Mo5GeB2 (I4/mcm) | r2SCAN meta-GGA | absorption of a small sphere in water (400 to 700 nm) 16 μm²/μm³ | absorption of a small sphere in water (700 to 1350 nm) 3.7 μm²/μm³
In15GaBi4 (P4/mmm) | r2SCAN+rVV10 | interband ε2 (3 eV) 9.1 | interband ε2 (5 eV) 1.6
La2ScZn3 (P63/mmc) | r2SCAN meta-GGA | reflectance (450 nm) 67 % | reflectance (550 nm) 66 % | reflectance (633 nm) 66 % | reflectance (650 nm) 65 %
Li2LaYSe4 (P2/m) | r2SCAN meta-GGA | mean electron effective mass 0.54 electron masses
BiCrPaO6 (P-31c) | HSE06 hybrid DFT | theoretical least direct gap 1.69 eV | theoretical band gap with spin-orbit coupling 1.54 eV
Sr2ZnP2 (Ibam) | r2SCAN+rVV10 | nearest neighbours (Zn–P) 2.47 Å | nearest neighbours (Sr–Zn) 3.07 Å
Cs2CuPuBr6 (C2/m) | HSE06 hybrid DFT | theoretical least direct gap 3.10 eV
Rh4Zn3Ga (I4/mmm) | r2SCAN meta-GGA | electrons per atom (filled shells, Rh 4d) 8.6 | band centre from the Fermi level (filled shells, Rh 4d) -2.13 eV | electrons per atom (filled shells, Zn 3d) 10 | band centre from the Fermi level (filled shells, Zn 3d) -6.84 eV | electrons per atom (filled shells, Ga 4s) 1.2 | band centre from the Fermi level (filled shells, Ga 4s) -7.21 eV
YFO (YFeO3) (P63cm) | r2SCAN+U | mean electron effective mass 6.50 electron masses
ThCu2In (P63/mmc) | r2SCAN meta-GGA | formation energy -0.31 eV per atom
La4Bi2N (I4/mmm) | r2SCAN+rVV10 | interband ε2 (3 eV) 9.0 | interband ε2 (5 eV) 9.7
Sc2Zn16Al (R3m) | r2SCAN meta-GGA | absorption of a small sphere in water (400 to 700 nm) 8.2 μm²/μm³ | absorption of a small sphere in water (700 to 1350 nm) 3.9 μm²/μm³